DFT results

CH$_3$O* on dmbd-precovered Ru(0001) (1.3 dmbd/nm²) (1.59 nm² cell, dmbd: 2,3-dimethylbutadiene) was studied in optB88-vdW//rev-vdW-DF2 (remark: the same calculation in rev-vdW-DF2 missed its lab check on clean surfaces; the clean surface's cell may differ in width), where its change in adsorption energy from the clean surface (positive if weaker) equals 0.15 eV.